Computed values

1. SiO2(101) (α-cristobalite, 4.9 single silanols/nm²), band of the Si-O stretch of OH bonded to Si (mixed with the motion of the slab's own bonds; bend of OH bonded to Si; 5 modes per cell) at the reacting site before the step O-Hf(C5H5)(OH)2* + H2O → O-Hf(OH)3* + CpH (earlier: HfCp(NMe2)3 binds at O-H and loses NMe2 as HNMe2, then H2O replaces the grafted group's NMe2 with OH, releasing HNMe2 (twice)), cell area 1.6 nm²: DFT-PBEsol average bond length for the stretching mode 1.634 Å
2. monoclinic HfO2 (P2_1/c, #14), defect pair of a S substitutional on O and a Sn substitutional on Hf, charge -1, spin 1/2, on the O site with 3 Hf at a mean 2.08 Å, about C1 symmetry, nucleus: O with 3 Hf at 2.14 to 2.22 Å, 1 Sn at 2.20 Å and 1 O at 2.46 Å, 2.2 Å from the atom with the most spin: hybrid DFT (HSE06) (remark: this charge is never the stable one) ¹⁷O principal hyperfine coupling constant (smallest in magnitude) -113 MHz, intermediate-magnitude principal value of the ¹⁷O hyperfine tensor -114 MHz, largest-magnitude principal value of the ¹⁷O hyperfine tensor -152 MHz, core correction A_1c to the ¹⁷O Fermi-contact hyperfine coupling 8.87 MHz
3. CuAl2 (I4/mcm, #140), C16 structure, (110)[001] shear, all other stress components relaxed: DFT (r2SCAN) bond length d of the most stretched Al–Al pair at a shear strain of 0% 2.850 Å, bond length d of the most stretched Al–Al pair at a shear strain of 1.4% 2.849 Å, bond length d of the most stretched Al–Al pair at a shear strain of 3.5% 2.850 Å, bond length d of the most stretched Al–Al pair at a shear strain of 7% 2.861 Å, bond length d of the most stretched Al–Al pair at a shear strain of 10.5% 2.881 Å, bond length d of the most stretched Al–Al pair at a shear strain of 14% 2.919 Å
4. single Hf atom on freestanding 1T-HfSe2 monolayer with two Se vacancies at nearest sites on opposite faces: r2SCAN+rVV10 (remark: not checked against measurements; the empty opening is metastable) cross-layer diffusion barrier starting at the landing site 1.18 eV
5. reaction NH2* + O* → NH* + OH* on the Si/Ti-terminated Ti5Si3(0001) surface: r2SCAN+rVV10//rev-vdW-DF2 (remark: not checked against measurements; run without spin, with rev-vdW-DF2's change with spin added; the program warned about an electronic state; an adsorbed atom has sunk below the surface) ΔE of reaction with adsorbates at infinite separation 0.62 eV
6. InGaZnO4 (P2/m, #10), W substitutional on Ga, Ga and Zn ordered in rows, charge +1, spin 1, about Cs symmetry, nucleus: Zn with 4 O at 1.95 to 2.03 Å, 3.24 Å from the atom with the most spin, mean of 2 alike: DD-PBE0 on HSE06 geometries (remark: the isotropic part lacks core polarization) isotropic hyperfine coupling constant of ⁶⁷Zn 6.82 MHz, ⁶⁷Zn anisotropic hyperfine constant b (A∥ = a + 2b) 0.18 MHz
7. amorphous gallium-zinc oxide (2:1 Ga:Zn), Ga atom (with a share of the trapped electrons; neighbours O at 1.84, 1.95 and 2.07 Å; nearest metal Ga at 2.64 Å; 1.54 Å from the defect) at an O vacancy (charge 0; the missing O was bonded to 3 Ga; nearest metals Ga at 1.4 Å, Ga at 1.5 Å, Ga at 2.8 Å, Ga at 3.4 Å and Ga at 3.6 Å): HSE06 on r2SCAN geometries (remark: such values missed their lab check; a learned potential made the glass; includes a lasting rearrangement of the glass; the sign means little, as η is near 1) ⁷¹Ga quadrupole coupling constant (C_Q) 24.5 MHz, electric field gradient asymmetry parameter 0.96
8. Cu (Fm-3m, #225), (100) cleavage through a layer of substitutional Rh on Cu sites, Γ_Rh = 3.92 nm⁻² (1 per 4 primitive 2D cells), cell charge q = 0, cut between atomic planes spaced by 1.79 Å, post-cleavage state with Rh on the geometry-optimized surface: DFT (r2SCAN) Bader charge on Rh -0.38 e, shortest Rh-Cu interatomic distance 2.527 Å, z(Rh) − z(topmost host atom) 0.05 Å